RPBE on rescaled r²SCAN geometries gives the Ta-N pair (Ta on Cu's site and interstitial N) in Cu in Fm-3m (108-site supercell, 1.90 Å apart, sharing 4 host neighbours, N beside 5 Cu) (remark: not checked against measurements) a pair binding energy (positive when binding is favorable) of 1.395 eV. PBEsol on rescaled r²SCAN geometries predicts that a pair of substitutional manganese (replacing aluminum) and interstitial nitrogen atoms in cubic Al in Fm-3m (supercell of 108 sites, pair distance 4.33 Å, 1 shared host neighbour, N with 4 neighbouring Al) (remark: not checked against measurements; takes r2SCAN's k-mesh correction, which is too large for this functional; may not be converged with the k-mesh) has a pair binding energy (positive when binding is favorable) of 0.080 eV. RPBE on r²SCAN+rVV10 geometries gives single Al atom on freestanding 1H-MoS2 monolayer with one S vacancy in the top S layer (remark: the same calculation in r2SCAN+rVV10 missed its lab check) an adsorption energy at the most stable site, relative to the isolated atom (positive = bound) of 2.10 eV, an energy at the penetration transition state, referenced to the free atom of 2.11 eV, a relative energy of the deepest site (zero: adatom on pristine sheet) of -1.11 eV and an energy difference between the penetration transition state and an adatom on the pristine sheet, positive if the transition state is higher of 3.10 eV. HSE06+rVV10 on r²SCAN+rVV10 geometries predicts that Sb adatom on free-standing O-doped 1H-MoSe2 monolayer (one upper-face Se replaced by O) (remark: the same calculation in r2SCAN+rVV10 missed its lab check) has an adsorption energy at the most stable site, relative to the isolated atom (positive = bound) of 0.50 eV, an energy at the penetration transition state, referenced to the free atom of 3.49 eV, a relative energy of the deepest site (zero: adatom on pristine sheet) of -0.15 eV and an energy difference between the penetration transition state and an adatom on the pristine sheet, positive if the transition state is higher of 3.83 eV.